Calculated properties

Compound  Case  Theory  Remark  Result
bare AlN(10-10)  ordered monolayer of the alcohol C10H5F17O (R-OH → RO* + H*, R = 1H,1H,2H,2H-perfluorodecyl, H* on a surface anion), 2.59 molecules per nm², 2 per cell  BEEF-vdW on rev-vdW-DF2 geometries  not checked against measurements  monolayer formation energy per molecule from the uncoated substrate and the vapor (negative values favorable) -3.85 eV
interstitial O in amorphous In-Zn oxide (In:Zn = 5:1)  at a site where it rests at charge 0 as a peroxide ion, with O bonded to In at 2.12 Å, In at 2.19 Å, and O bonded to In at 2.18 Å, In at 2.42 Å  DFT (r2SCAN)  a learned potential made the glass; not checked against measurements, and a related check on crystals missed; the RPA puts such levels lower in energy; one site in one model  Ec − ε(0/2-) 0.25 eV
Si₄O₅N₂ in the amorphous state  reaction Si-O + HBr → Si-Br + H-O of one molecule with one Si-O bond, average of 3 typical bonds  PBE0-D3(BJ) on r2SCAN+rVV10 geometries  the same calculation in r2SCAN+rVV10 missed its lab check on reaction energies; a learned potential made the glass; at some sites the attacked bond doesn't fully break  reaction energy relative to the gas-phase molecule and the pristine glass (negative = exothermic) 1.58 eV
elementary step Si₂H₆* → SiH₃SiH₂* + H* on the Si termination of CoSi₂(111) at 9.9 nm⁻² Cl precoverage  cell cross-section 1.12 nm^2  harmonic transition-state theory on rev-vdW-DF2  this method missed its lab check on clean surfaces' barriers; the layer has a lower arrangement that the search missed; the surface itself rearranges; the layer rearranges into a higher form than its reference, and a lower one may exist; may include a further rebuilding of the surface; a lower path may have been missed  log10(sr) at 300 °C, with sr the reactive sticking coefficient without blocking by the layer -17.3